First-principles data

- baddeleyite (ZrO2), germanium substituting for zirconium adjacent to nitrogen substituting for oxygen (GeZr–NO), O site (3 × Zr, 2.05–2.16 Å), q = +3: DFT (r2SCAN) (remark: such values missed their lab check, which had only other elements) initial-state Zr 3d binding-energy shift from the perfect crystal (one atom 2.8 Å from the defect's centre) 0.63 eV, initial-state Zr 3d binding-energy shift from the perfect crystal (one atom 3.4 Å from the defect's centre) 0.63 eV